Computed values

[HSE] Ag3NbSe2Te2 (Cmm2): calculated largest energy gap near the Fermi level = 1.732 eV, calculated occupied-unoccupied gap = 1.732 eV
[r2SCAN0+SOC] Pb4SnGeBr12 (C2/m): calculated E_gap = 3.4 eV
[MS1] SrPd2Bi (R-3m), Mg substitutional on Bi, sublattice concentration 1/8 (remark: doubtful): density of electronic states g(E) within roughly 0.4 eV on either side of the Fermi level = 0.444 states/eV per atom
[AM05] LaTiNbO6 (C2), F substitutional on O (site 2 of 6), sublattice concentration 1/24: total magnetic moment per cell = 1 μB, largest local spin magnetic moment μ_spin = 0.469 μB